Simulation summary

formula	case	method	vibrational zero-point contribution to the energy barrier from the adsorbed state [eV]	zero-point vibrational energy (ZPVE) correction to the transition state energy with respect to the isolated reactants [eV]	reaction zero-point energy change ΔZPE (infinitely separated reactants to infinitely separated products) [eV]
(101) surface of α-cristobalite SiO$_{2}$ with 4.9 Q³ silanols per nm²	reaction O-GaMe2* + MeNH2 → O-GaMe(NHMe)* + CH4 (co-reactant's ligand exchange; following O-H* + GaMe3 → O-GaMe2* + CH4; the grafted Ga is bonded to one O and one OH of the surface), simulation box cross-sectional area: 1.63 nm2	r2SCAN+rVV10	-0.12	-0.07	-0.08